compound  symmetry  system  theory  remark  highest optical phonon frequency at Γ [cm^-1]
Sn2Ge7Si3  P3m1  +4.5% shear strain between [1-100] and [11-20]  DFT-r2SCAN  without LO-TO splitting  449
TiNbSnC  P63mc  -  PET-MAD-S 1.6 (machine-learned potential)  without LO-TO splitting  582
Cs2SrF4  I4/mmm  (001)-plane biaxial strain: -0.5%  DFT-PBEsol  without LO-TO splitting  372
AlTaO4  P2/c  -  DFT-PBEsol  without LO-TO splitting  842
Mg2Sc2S2Se3  P-3m1  -  r²SCAN+D3(BJ)  without LO-TO splitting  474
Sc2Ge  P4/nmm  -  PET-MAD-S 1.6 (machine-learned potential)  without LO-TO splitting  281
TaNbP2  Pmm2  -1.5% biaxial strain in the (010) plane  DFT-r2SCAN  without LO-TO splitting  412
RhAsSe  P213  +1.5% biaxial strain in the (111) plane, other dimensions held  DFT-PBEsol  without LO-TO splitting  264